[MACE-MPA-0 (machine-learned potential)] Pt₈Pd₂ZnHg (I4/mmm): B0 = 203 GPa
[SevenNet-0 (machine-learned potential)] Au₂AgCu (Immm): B0 = 121 GPa
[PBEsol] Co7Al2 (P-3m1): B0 = 207 GPa
[HSE06] MgSnZn₂Te₄ (C2/m): B0 = 53 GPa
[PET-OMat-S (machine-learned potential)] Ta₄InGeN₂ (P6̄m2): B0 = 159 GPa
[HSE06] Ir₂CuGa (Fm3̄m): B0 = 252 GPa
[PBEsol] In5P3Sb2 (I-4m2): B0 = 55 GPa
[SevenNet-l3i5 (machine-learned potential)] Mg₃Zn₃S₂Se₄ (Cm): B0 = 53 GPa
[MACE-MPA-0+D3(BJ) (machine-learned potential)] Cs₄KCuO₂Se (P4/mmm): B0 = 24 GPa
[HSE06] Mn₂InAl (P4/mmm) (remark: doubtful): B0 = 63 GPa
[PBEsol] MgAuZn2 (I-4m2): B0 = 93 GPa
[optB88-vdW] Lu3FeSb (Pm-3m): B0 = 63 GPa
[r2SCAN] BaMg2As2 (Fddd): B0 = 48 GPa
[PET-OMAD-S (machine-learned potential)] hcp metallic lead (P6₃/mmc), started as hcp: B0 = 40 GPa; vs measured: bulk modulus = 46.63 GPa (hcp, high-pressure phase, extrapolated to zero pressure, diamond anvil XRD)
[SevenNet-0 (machine-learned potential)] Zr2CuZn (P4/mmm) (remark: doubtful: it relaxed to a cell whose proportions differ from the given one's by over 8%): B0 = 114 GPa
[PBEsol] BaRh₂Cu (R3̄m): B0 = 83 GPa
[PBEsol] ZrPd₆Pt₂ (Immm): B0 = 216 GPa
[rVV10] TaNb₆VSe₄ (I4mm): B0 = 75 GPa
[PBEsol] TiPt₅P (P4/mmm): B0 = 249 GPa
[PBEsol] SnSi₅C₆ (P4̄m2): B0 = 205 GPa
[HSE06] V₅Al (Cmmm): B0 = 186 GPa
[PBEsol] BaYZn (P4/mmm): B0 = 30 GPa
[PET-OMat-S (machine-learned potential)] Hg₄S₃Te (Cm): B0 = 42 GPa
[PBEsol] V2TaC2 (C2/c): B0 = 242 GPa
[HSE06] PbWO₃ (Pm3̄m): B0 = 223 GPa
[LDA] CuSbSn (F-43m): B0 = 82 GPa
[PBEsol] In₃GaTeS₃ (Pm): B0 = 35 GPa
[SevenNet-l3i5 (machine-learned potential)] PbMn2O6 (P-31m) (remark: not the ground state): B0 = 121 GPa
[PBEsol] AlPOTe₃ (P1): B0 = 19 GPa
[GFN1-xTB (tight binding)] Ga5As4P (Imm2): B0 = 59 GPa
[HSE06] NbTiN (P4/nmm): B0 = 225 GPa
[PBEsol] Ag₂NiAl₃ (P4/mmm): B0 = 126 GPa